[PBEsol+DMFT at 600 K with a fixed double counting, paramagnetic] Ni4Pd3Cu (space group P4/mmm), double counting: fixed, bands: pbesol, kelvin: 600: DMFT-calculated electronic gap of the paramagnet = 0.0 eV, DMFT quasiparticle mass enhancement m*/mb = 2.20, electronic specific heat coefficient γ per formula unit from dynamical mean-field theory = 120.1 mJ/(mol K²), max. long-lived local moment mz (DMFT, PM phase) = 0.46 Bohr magnetons, largest instantaneous local magnetic moment along one axis from DMFT = 1.06 Bohr magnetons
[r2SCAN+DMFT at 600 K with a fixed double counting, paramagnetic] Mn9Si7N16 (space group P-4), double counting: fixed, bands: r2scan, kelvin: 600: DMFT-calculated electronic gap of the paramagnet = 0.0 eV, max. long-lived local moment mz (DMFT, PM phase) = 4.51 Bohr magnetons, largest instantaneous local magnetic moment along one axis from DMFT = 4.56 Bohr magnetons
[PBEsol+DMFT at 600 K, paramagnetic] LaNbO3 (space group Pnma), double counting: following, bands: pbesol, kelvin: 600: DMFT-calculated electronic gap of the paramagnet = 0.0 eV, DMFT quasiparticle mass enhancement m*/mb = 1.78, electronic specific heat coefficient γ per formula unit from dynamical mean-field theory = 13.6 mJ/(mol K²), max. long-lived local moment mz (DMFT, PM phase) = 0.71 Bohr magnetons, largest instantaneous local magnetic moment along one axis from DMFT = 1.68 Bohr magnetons
[r2SCAN+DMFT at 600 K with a fixed double counting, paramagnetic] Fe2Rh3Si (space group P4/mmm), double counting: fixed, bands: r2scan, kelvin: 600: DMFT-calculated electronic gap of the paramagnet = 0.0 eV, max. long-lived local moment mz (DMFT, PM phase) = 2.70 Bohr magnetons, largest instantaneous local magnetic moment along one axis from DMFT = 2.90 Bohr magnetons